Computed values

RPBE ΔSCF on r2SCAN+rVV10 geometries predicts that a C atom (bonded to H, N and C, and to Mo of the surface; one of 2 alike) of intact adsorbed 1,3-dimethylimidazol-2-ylidene on bare Mo(110) (coverage 0.89 per nm²) (remark: not checked against measurements) has a core-level C 1s binding-energy shift (relative to C bonded to H, C and N in gaseous IMe, after adding the adsorbate-free surface's work function) of -1.17 eV.
PBEsol ΔSCF on r2SCAN+rVV10 geometries gives a C atom (in C2H5Zn; bonded to 2 H, C and Zn) of reacted ZnEt2 (split into C2H5Zn (on O) and C2H5 (on Al)) on amorphous Al$_{2}$O$_{3}$ with 7.2 OH groups/nm² (adsorption density 0.45 nm⁻²) (remark: not checked against measurements; one small patch, and a learned potential made the glass; the surface is metastable, as it has a lower form; other products may be lower) a core-level C 1s binding-energy shift (relative to C bonded to 2 H, C and Zn in gaseous ZnEt2) of -0.97 eV.